Simulation summary

When an O atom (bonded to 4 In; 3.55 Å from the defect) at interstitial H (charge -1; as H on metal; nearest metals Ga at 1.6 Å, In at 2.3 Å, In at 3.0 Å, Ga at 3.4 Å and In at 3.5 Å) in amorphous ternary oxide containing indium and gallium in a mole ratio of 3 to 1 is calculated with HSE06 on r2SCAN geometries (remark: such values missed their lab check; a learned potential made the glass; usually not the lowest form at this charge; includes a lasting rearrangement of the glass), the ¹⁷O quadrupole coupling constant (C_Q) is -1.76 MHz.
We ran HSE06 on r2SCAN geometries on an O atom (of a hydroxyl; neighbours Ga at 1.86 Å (which has 4 O), Zn at 2.05 Å (4 O); H at 0.983 Å; 0.98 Å from the defect) at interstitial H (charge -1; as a hydroxyl; nearest metals Ga at 2.4 Å, Zn at 2.4 Å, Zn at 2.8 Å, Zn at 3.0 Å and Zn at 3.1 Å) in amorphous ternary oxide containing gallium and zinc in a mole ratio of 1 to 5 (remark: such values missed their lab check; a learned potential made the glass; metals trap two of the electrons, and in HSE06 such forms are almost never as stable as charge +1; includes a lasting rearrangement of the glass) and found that its ¹⁷O quadrupole coupling constant (C_Q) is -5.84 MHz and its EFG asymmetry parameter η is 0.49.
We ran r2SCAN on an O atom (bonded to 1 In and 3 Zn; 2.98 Å from the defect) at interstitial H (charge +1; as a hydroxyl; nearest metals Zn at 2.4 Å, In at 2.5 Å, In at 2.6 Å, In at 2.7 Å and In at 3.0 Å) in In-Ga-Zn oxide (amorphous, 5:1:6 metal atomic ratio) (remark: such values missed their lab check; a learned potential made the glass; the structure isn't a minimum in HSE06) and found that its ¹⁷O quadrupole coupling constant (C_Q) is -1.12 MHz and its EFG asymmetry parameter η is 0.27.
When an O atom (bonded to 2 In and 1 Zn; 3.02 Å from the defect) at interstitial H (charge -1; as H on metal; nearest metals Zn at 1.6 Å, Ga at 2.9 Å, In at 3.0 Å, Zn at 3.0 Å and In at 3.5 Å) in amorphous In-Ga-Zn oxide (In:Ga:Zn = 2:1:2) is calculated with LAK on r2SCAN geometries (remark: such values missed their lab check; a learned potential made the glass; usually not the lowest form at this charge), the ¹⁷O quadrupole coupling constant (C_Q) is 4.07 MHz.